Calculated properties

r²SCAN+rVV10 predicts that rock-salt MgO with 4 Zn for Mg in 16 formula units (one quasi-random cell, stress-free, space group Fmm2) (remark: not checked against measurements) has a mean bond length of Mg of 2.096 Å, a shortest bond of Mg of 2.076 Å, an effective coordination number of Mg of 6, a largest displacement of Mg from its ideal site of 0.00 Å, a mean bond length of Zn of 2.124 Å and a shortest bond of Zn of 2.099 Å.